Calculated properties

With transition-state theory on r²SCAN+rVV10, we obtain for the reaction HfCl4 → HfCl3* + Cl* at a full inhibitor layer of acetylacetone (enol) (bound by Hacac → C5H7O2* + ½ H2; 2.7 per nm²), less one molecule per cell, on bare W(110) (1.48 nm² cell, gas at 10 Pa) (remark: not checked against measurements; the product can fall back, so it assumes a further step that takes 1 s; with estimated vibrations) a log10(r_net / s⁻¹) per site at 150 °C, competing reactions neglected of -0.5, a log10(r_net / s⁻¹) per site at 250 °C, competing reactions neglected of -0.3 and a log10(r_net / s⁻¹) per site at 350 °C, competing reactions neglected of -0.2.

Calculations on the reaction O-H* + Ta(NMe2)5 → O-Ta(NMe2)4* + HNMe2 (Ta(NMe2)5 = pentakis(dimethylamido)tantalum) at a full inhibitor layer of acetic acid (bound by AcOH + OH* → C2H3O2* + H2O; 3.4 per nm²), less one molecule per cell, on a-SiO2 with a surface OH coverage of 4.1 per nm² (1.45 nm² supercell, gas pressure 10 Pa) with transition-state theory on r²SCAN+rVV10 (remark: not checked against measurements; from a constrained structure, not a true saddle; one patch of a glass that a learned potential made; the slab has a lower form; with estimated vibrations) yield a log10(r_net / s⁻¹) per site at 150 °C, competing reactions neglected of 0.6, a log10(r_net / s⁻¹) per site at 250 °C, competing reactions neglected of -0.4 and a log10(r_net / s⁻¹) per site at 350 °C, competing reactions neglected of -1.0.

Calculations on the reaction Zr(NMe2)4 → C8H23N4Zr* + H* (by C-H scission, on the surface's metal atoms; Zr(NMe2)4 = tetrakis(dimethylamido)zirconium) at a full inhibitor layer of bis(dimethylamino)dimethylsilane (bound by SiMe2(NMe2)2 → SiC4H12N* + C2H6N*; 1.1 per nm²), less one molecule per cell, on clean TiN(100) (1.78 nm² supercell, gas pressure 10 Pa) with transition-state theory on rev-vdW-DF2//r²SCAN+rVV10 (remark: not checked against measurements; assumes that the H is carried off; its electronic state is in doubt; with estimated vibrations) yield a log10(r_net / s⁻¹) per site at 150 °C, competing reactions neglected of -3.4, a log10(r_net / s⁻¹) per site at 250 °C, competing reactions neglected of -0.3 and a log10(r_net / s⁻¹) per site at 350 °C, competing reactions neglected of 1.8.

Calculations on the reaction butanal → butanal* (bound by its C and its O) on a-TiO2 with a surface OH coverage of 4.1 per nm² (1.46 nm² supercell, gas pressure 10 Pa) with transition-state theory on rev-vdW-DF2//r²SCAN+rVV10 (remark: this method missed its lab check on sticking probabilities; one patch of a glass that a learned potential made; the product can fall back, so it assumes a further step that takes 1 s; with estimated vibrations) yield a log10(r_net / s⁻¹) per site at 150 °C, competing reactions neglected of -8.0, a log10(r_net / s⁻¹) per site at 250 °C, competing reactions neglected of -9.2, a log10(r_net / s⁻¹) per site at 350 °C, competing reactions neglected of -10.1 and a log10(r_net / s⁻¹) per site at 450 °C, competing reactions neglected of -10.6.

Calculations on the reaction RuO4 → RuO4* (in which the surface's Si-N bond parts) at a full inhibitor layer of 1,2,4-triazole (bound by triazole + NH2* → C2H2N3* + NH3; 3.4 per nm²) on a-Si3N4 with an areal density of 4.3 per nm² for NH2 and 4.3 per nm² for NH (1.16 nm² supercell, gas pressure 10 Pa) with transition-state theory on HSE06-D3(BJ)//r²SCAN+rVV10 (remark: not checked against measurements; a structure isn't fully relaxed; from a constrained structure, not a true saddle; its edge-sharing tetrahedra may be unusually reactive; one patch of a glass that a learned potential made; the final products' energy is unknown; the slab has a lower form; with estimated vibrations) yield a log10(r_net / s⁻¹) per site at 150 °C, competing reactions neglected of -26.2, a log10(r_net / s⁻¹) per site at 250 °C, competing reactions neglected of -21.0 and a log10(r_net / s⁻¹) per site at 350 °C, competing reactions neglected of -17.5.

Calculations on the reaction Ge-H* + Ge2H6 → Ge-GeH3* + GeH4 on H-covered Si0.5Ge0.5(100)-(2×1) in which both atoms of every dimer carry one H each (1.22 nm² supercell, gas pressure 10 Pa) with transition-state theory on r²SCAN+rVV10 (remark: this method missed its lab check on sticking probabilities; one random arrangement of the alloy; with estimated vibrations) yield a log10(r_net / s⁻¹) per site at 150 °C, competing reactions neglected of -22.2, a log10(r_net / s⁻¹) per site at 250 °C, competing reactions neglected of -17.9, a log10(r_net / s⁻¹) per site at 350 °C, competing reactions neglected of -14.9 and a log10(r_net / s⁻¹) per site at 450 °C, competing reactions neglected of -12.7.

With transition-state theory on HSE06-D3(BJ)//r²SCAN+rVV10, we obtain for the reaction O-H* + Hf(NMe2)4 → O-Hf(NMe2)3* + HNMe2 (Hf(NMe2)4 = tetrakis(dimethylamido)hafnium) at a full inhibitor layer of trimethoxy(propyl)silane (bound by Si(nPr)(OMe)3 + H* → SiC5H13O2* + CH4O; 1.6 per nm²), less one molecule per cell, on a-Ta2O5 with a surface OH coverage of 4.7 per nm² (1.27 nm² supercell, gas pressure 10 Pa) (remark: not checked against measurements; a higher saddle may lie on the way; an unconfirmed saddle; one patch of a glass that a learned potential made; the slab has a lower form; with estimated vibrations) a log10(r_net / s⁻¹) per site at 150 °C, competing reactions neglected of 4.1, a log10(r_net / s⁻¹) per site at 250 °C, competing reactions neglected of 3.7 and a log10(r_net / s⁻¹) per site at 350 °C, competing reactions neglected of 2.3.

With transition-state theory on optB88-vdW//r²SCAN+rVV10, we obtain for the reaction Ru(EtCp)2 → C14H17Ru* + H* (by C-H scission; Ru(EtCp)2 = bis(ethylcyclopentadienyl)ruthenium) at a full inhibitor layer of pivalic acid (bound by tBuCOOH → C5H9O2* + ½ H2; 3.8 per nm²) on bare Ru(0001) (1.57 nm² cell, gas at 10 Pa) (remark: not checked against measurements; an unconfirmed saddle; assumes that the H is carried off; the inhibitors move aside, over an unknown barrier; with estimated vibrations) a log10(r_net / s⁻¹) per site at 150 °C, competing reactions neglected of -4.6, a log10(r_net / s⁻¹) per site at 250 °C, competing reactions neglected of -4.1 and a log10(r_net / s⁻¹) per site at 350 °C, competing reactions neglected of -3.6.

Calculations on the reaction [C5H7O2]* + HfCp2Cl2 → Cl* + [C5H7O2]Hf(C5H5)2Cl* (HfCp2Cl2 = dichlorobis(cyclopentadienyl)hafnium) at a full inhibitor layer of acetylacetone (enol) (bound by Hacac + OH* → C5H7O2* + H2O; 3.3 per nm²) on a-HfO2 with a surface OH coverage of 6.7 per nm² (1.19 nm² supercell, gas pressure 10 Pa) with transition-state theory on optB88-vdW//r²SCAN+rVV10 (remark: not checked against measurements; from a constrained structure, not a true saddle; one patch of a glass that a learned potential made; the product can fall back, so it assumes a further step that takes 1 s; with estimated vibrations) yield a log10(r_net / s⁻¹) per site at 150 °C, competing reactions neglected of -15.9, a log10(r_net / s⁻¹) per site at 250 °C, competing reactions neglected of -13.0 and a log10(r_net / s⁻¹) per site at 350 °C, competing reactions neglected of -12.3.

Calculations on the reaction C4H12NOSi* + H2 → C4H13NOSi + H* at a full inhibitor layer of bis(dimethylamino)dimethylsilane (bound by SiMe2(NMe2)2 + H* → SiC4H12N* + C2H7N; 2.3 per nm²) on hydroxylated m-ZrO2(-111) with 4.5 bridging OH/nm² (1.33 nm² supercell, gas pressure 10 Pa) with transition-state theory on HSE06-D3(BJ)//r²SCAN+rVV10 (remark: r2SCAN+rVV10 missed its lab check on layers' densities and losses; a higher saddle may lie on the way; other bonds change too; with estimated vibrations) yield a log10(r_net / s⁻¹) per site at 150 °C, competing reactions neglected of -24.2, a log10(r_net / s⁻¹) per site at 250 °C, competing reactions neglected of -17.8, a log10(r_net / s⁻¹) per site at 350 °C, competing reactions neglected of -13.5 and a log10(r_net / s⁻¹) per site at 450 °C, competing reactions neglected of -10.4.

With transition-state theory on r²SCAN+rVV10, we obtain for the reaction OH* + aniline → NHPh* + H2O on hexagonal La2O3(0001) surface with a hydroxyl density of 10.0 OH/nm² (1.20 nm² supercell, gas pressure 10 Pa) (remark: this method missed its lab check on sticking probabilities; includes a rearrangement of the surface; the slab has a lower form; the surface has many forms, and lower ones may exist) a log10(r_net / s⁻¹) per site at 150 °C, competing reactions neglected of -3.8, a log10(r_net / s⁻¹) per site at 250 °C, competing reactions neglected of -2.6, a log10(r_net / s⁻¹) per site at 350 °C, competing reactions neglected of -1.7 and a log10(r_net / s⁻¹) per site at 450 °C, competing reactions neglected of -1.0.

Calculations on the reaction Mo(CO)6 → Mo(CO)5* + CO on AlN(0001) with 75% of the surface Al atoms bearing NH2 and 25% bearing NH3 (1.00 nm² supercell, gas pressure 10 Pa) with transition-state theory on optB88-vdW//r²SCAN+rVV10 (remark: r2SCAN+rVV10 missed its lab check on sticking probabilities; the polar slab has an unscreened field) yield a log10(r_net / s⁻¹) per site at 150 °C, competing reactions neglected of -10.1, a log10(r_net / s⁻¹) per site at 250 °C, competing reactions neglected of -8.1, a log10(r_net / s⁻¹) per site at 350 °C, competing reactions neglected of -6.7 and a log10(r_net / s⁻¹) per site at 450 °C, competing reactions neglected of -5.7.

With transition-state theory on HSE06-D3(BJ)//r²SCAN+rVV10, we obtain for the reaction MoCl5 → MoCl4* + Cl* at a full inhibitor layer of methanesulfonic acid (bound by MeSO3H + OH* → CH3SO3* + H2O; 3.6 per nm²), less one molecule per cell, on a-Al2O3 with a surface OH coverage of 7.2 per nm² (1.11 nm² supercell, gas pressure 10 Pa) (remark: not checked against measurements; an unconfirmed saddle; one patch of a glass that a learned potential made; the product can fall back, so it assumes a further step that takes 1 s; the slab has a lower form; with estimated vibrations) a log10(r_net / s⁻¹) per site at 250 °C, competing reactions neglected of 2.5, a log10(r_net / s⁻¹) per site at 400 °C, competing reactions neglected of -1.1 and a log10(r_net / s⁻¹) per site at 550 °C, competing reactions neglected of -3.4.

Calculations on the reaction AlMe2(OiPr) → C5H12AlO* + H* (by C-H scission; AlMe2(OiPr) = isopropoxodimethylaluminium) at a full inhibitor layer of butanethiol (bound by BuSH → C4H9S* + ½ H2; 6.1 per nm²), less one molecule per cell, on bare Cu(111) (1.48 nm² cell, gas at 10 Pa) with transition-state theory on optB88-vdW//r²SCAN+rVV10 (remark: not checked against measurements; an unconfirmed saddle; assumes that the H is carried off; the inhibitors move aside, over an unknown barrier; with estimated vibrations) yield a log10(r_net / s⁻¹) per site at 150 °C, competing reactions neglected of -7.5, a log10(r_net / s⁻¹) per site at 250 °C, competing reactions neglected of -6.4 and a log10(r_net / s⁻¹) per site at 350 °C, competing reactions neglected of -5.6.

With transition-state theory on optB88-vdW//r²SCAN+rVV10, we obtain for the reaction O-H* + Mo(cht)(CO)3 → O-Mo(CO)3(cht·H)* (Mo(cht)(CO)3 = tricarbonyl(cycloheptatriene)molybdenum) on Mo native oxide, modeled as a-MoO3 with 4.1 OH/nm² (1.46 nm² supercell, gas pressure 10 Pa) (remark: r2SCAN+rVV10 missed its lab check on sticking probabilities; an electron probably moves on adsorption; its electronic state is in doubt; one patch of a glass that a learned potential made; with estimated vibrations) a log10(r_net / s⁻¹) per site at 150 °C, competing reactions neglected of -12.2, a log10(r_net / s⁻¹) per site at 250 °C, competing reactions neglected of -9.7, a log10(r_net / s⁻¹) per site at 350 °C, competing reactions neglected of -8.5 and a log10(r_net / s⁻¹) per site at 450 °C, competing reactions neglected of -7.6.

With transition-state theory on optB88-vdW//r²SCAN+rVV10, we obtain for the reaction BuSH → SBu* + H* (by S-H scission; BuSH = butanethiol) on a-InGaZnO4 with a surface OH coverage of 6.9 per nm² (1.16 nm² supercell, gas pressure 10 Pa) (remark: r2SCAN+rVV10 missed its lab check on sticking probabilities; a lower path may exist; one patch of a glass that a learned potential made; the product can fall back, so it assumes a further step that takes 1 s; the slab has a lower form; with estimated vibrations) a log10(r_net / s⁻¹) per site at 150 °C, competing reactions neglected of 4.4, a log10(r_net / s⁻¹) per site at 250 °C, competing reactions neglected of 3.6, a log10(r_net / s⁻¹) per site at 350 °C, competing reactions neglected of 1.0 and a log10(r_net / s⁻¹) per site at 450 °C, competing reactions neglected of -1.1.

Calculations on the reaction OH* + BuSH → SBu* + H2O (BuSH = butanethiol) on GaN(0001) with 75% of the surface Ga atoms bearing OH and 25% bearing H2O (1.05 nm² supercell, gas pressure 10 Pa) with transition-state theory on HSE06-D3(BJ)//r²SCAN+rVV10 (remark: r2SCAN+rVV10 missed its lab check on sticking probabilities; a lower path may exist; other bonds change too; the polar slab has an unscreened field; the slab has a lower form) yield a log10(r_net / s⁻¹) per site at 150 °C, competing reactions neglected of -8.1, a log10(r_net / s⁻¹) per site at 250 °C, competing reactions neglected of -7.0, a log10(r_net / s⁻¹) per site at 350 °C, competing reactions neglected of -6.3 and a log10(r_net / s⁻¹) per site at 450 °C, competing reactions neglected of -5.8.